First-principles data

| Crystal | Functional | Remark | Closest Sn-Sn contact distance [Å] |
|---|---|---|---|
| the (311) twin boundary in β-Sn | DFT (r2SCAN) | r2SCAN puts another bulk phase lower; may depend on the cell's size; the boundary is a wide layer | 2.91 |